{"compound": "Ga2In2AsSb3", "space_group": "Pm", "system": "Zn substitutional on In (site 2 of 2), 1-in-8 replacement", "method": "r2SCAN", "lattice constant a [Å]": 7.245, "lattice constant b [Å]": 4.314, "lattice constant c [Å]": 7.604, "mean distance from the doped site to its 4 nearest neighbours [Å]": 2.592, "change in volume per atom [%]": -1.853}
{"compound": "gallium sulfide GaS2", "space_group": "P-1", "system": "nanosheet, 2L", "method": "MGGAC", "ionization potential [eV]": 5.58}
{"compound": "wolframite-type FeMoO4", "space_group": "P2/c", "system": "(110) surface, 10.7 Å film", "method": "CHGNet 0.3.0 (machine-learned potential)", "surface energy [J/m²]": 0.85}
{"compound": "(010)-oriented intermetallic CoPdAu2Sn4 surface", "space_group": "C2/m", "system": "6.2 Å thick film", "method": "PBEsol", "surface energy [J/m²]": 1.05}
{"compound": "Cd2SiGeO6", "space_group": "R3", "method": "DD-r²SCANH", "computed band gap [eV]": 4.68}
{"compound": "barium lutetium bismuth oxide Ba2LuBiO6", "space_group": "C2/m", "system": "Ge substitutional on Bi, 1-in-4 replacement", "method": "r²SCAN+D3(BJ)", "net spin moment of the cell [μB]": 1, "largest spin moment on one atom [μB]": 0.193}
{"compound": "scandium iridium arsenide Sc6IrAs2", "space_group": "P-62m", "system": "(10-10) surface plane, 6.3 Å thick film", "method": "r²SCAN+D3(BJ)-ATM+SOC", "density of states within about 0.2 eV of the Fermi level [states/eV per atom]": 0.939}
{"compound": "V2GaC", "space_group": "P63/mmc", "method": "MVS", "density of states within about 0.4 eV of the Fermi level [states/eV per atom]": 0.531}